Computed values

* wurtzite beryllium sulfide (space group P6₃mc, #186), at 16 GPa: PET-OMat-S (machine-learned potential) volume 12.7 Å³ per atom
* trigonal Ga2 Ge1 Pd2 (space group P-3m1, #164): r²SCAN+D3(BJ)-ATM volume 16.3 Å³ per atom
* Ge4Te3Se (space group R3m): DFT (PBEsol) volume 25.4 Å³ per atom
* wurtzite-derived Mg₂SbN₃ (space group Cmc2₁, #36): DFT (PBEsol) volume 13.5 Å³ per atom
* monoclinic ordered Sc₀.₅In₀.₂₅Ga₀.₂₅N (space group P2/m, #10): N12 volume 10.9 Å³ per atom
* trigonal As4 Ba3 Cu2 Mg2 (space group P-3m1, #164): hybrid DFT (HSE06) volume 26.1 Å³ per atom
* orthorhombic Co2 Fe1 Ge4 Mn1 Sc2 (space group C222, #21): DFT (r2SCAN) (remark: not the ground state) volume 15.4 Å³ per atom
* cubic aluminum phosphide, -1.6% biaxial strain parallel to (111): SevenNet-l3i5 (machine-learned potential) volume 20.3 Å³ per atom